Simulation summary

When Pt2GeSi (Pmn21) is calculated with PET-OMat-S (machine-learned potential), the volume is 16.1 Å³/atom.

When CuZrSiAs (P4/nmm, no. 129) is calculated with SevenNet-l3i5 (machine-learned potential), the volume is 16.4 Å³/atom.

We ran PBE+D3(BJ) on TiSSe (P3m1, no. 156) and found that its volume is 19.3 Å³/atom.

When the (010) surface of Al3Ag (C2/m, no. 12) (5.9 Å thick film) is calculated with PBE+D3(BJ), the surface energy is 1.32 J/m2.